Calculated properties

formula; space group; functional; remark; excess enthalpy over a mechanical mixture of Pmm2 CsRbNa₄As₂ and Pmm2 CsRbNa₄P₂ [meV/atom]
ordered Cs₀.₅Rb₀.₅Na₂As₀.₇₅P₀.₂₅; Fmm2, orthorhombic; M06-SX; doubtful: it includes the strain energy of another functional's geometry; 0.284